DFT results

B2NP in R3m by PET-MAD-S 1.6 (machine-learned potential) -> lowest zone-center optical phonon frequency (negative if imaginary) 308.1 1/cm
SrClI in F-43m by DFT (PBEsol) (remark: doubtful: the cell is unstable against strain in DFT) -> elastic constant C11 55.57 GPa, elastic constant C12 16.00 GPa, elastic constant C44 -8.10 GPa